| Crystal | Case | Functional | Remark | Result |
|---|---|---|---|---|
| W at the Ru(0001)/Ta-terminated WC-type TaN(0001) coincidence interface | most stable site, one solute atom per 1.01 nm², matched at 16:13 surface cells, rotated by 13.9°, TaN strained by 2.2% and 2.2% | r²SCAN | an idealized interface, with no sites tried inside the TaN | solute-to-nearest-Ru distance for the W solute 2.61 Å; Bader charge of solute W 0.91 e; Voronoi volume V$_V$ of solute W 13.8 Å³ |
| W at the coincidence interface of Ru(0001) with Al-terminated α-Al2O3(0001) | most stable site, one solute atom per 0.76 nm², matched at 3:1 surface cells, rotated by 30°, Al2O3 strained by -1.6% and -1.6% | r²SCAN | an idealized interface, with no sites tried inside the Al2O3 | solute-to-nearest-Ru distance for the W solute 2.61 Å; Voronoi volume V$_V$ of solute W 13.6 Å³ |
| W in hcp Ru at the symmetric tilt grain boundary with boundary plane (20$\bar{2}$1) and rotation axis [1$\bar{2}$10] | most stable site, one solute atom per 0.72 nm² | r²SCAN | - | solute-to-nearest-Ru distance for the W solute 2.67 Å; Bader charge of solute W 0.89 e; Voronoi volume V$_V$ of solute W 14.8 Å³ |
| W at the coincidence interface of Ru(0001) with TiN(001) | most stable site, one solute atom per 1.01 nm², matched at 16:11 surface cells, rotated by 4.3°, TiN strained by 3.1% and -0.2% | r²SCAN | an idealized interface, with no sites tried inside the TiN | solute-to-nearest-Ru distance for the W solute 2.65 Å; Bader charge of solute W 0.92 e; Hirshfeld magnetic moment of the W solute 0.00 μ_B; Voronoi volume V$_V$ of solute W 14.0 Å³ |
| W substituting for Ru at the Σ5 (310)[001] symmetric tilt grain boundary in CsCl-type RuAl | most stable site, one solute atom per 0.84 nm² | r²SCAN | - | solute-to-nearest-Ru distance for the W solute 2.48 Å; solute-to-nearest-Al distance for the W solute 2.56 Å; Bader charge of solute W 0.12 e; Hirshfeld magnetic moment of the W solute 0.00 μ_B; Voronoi volume V$_V$ of solute W 15.3 Å³ |